DFT results

When the initial uptake of bis(ethylcyclopentadienyl)ruthenium with no inhibitor on amorphous MoO3 with 4.1 OH per nm² (a model of molybdenum's native oxide) versus methylated amorphous SiO2 (a model of SiOCH), with 2.8 Si-CH3 and 1.4 OH per nm² (precursor at 10 Pa) is calculated with transition-state theory on r2SCAN+rVV10 (no better than guessing on published processes) (remark: this method missed its lab check on sticking probabilities; first steps on ideal surfaces, not a film's selectivity; one patch of a glass that a learned potential made; the slab may have a lower form; this approach missed its lab check on selectivity; uptake on SiOCH may be too high), the log10 of the uptake rate on oxidised Mo over that on SiOCH (350 °C) is 10.7.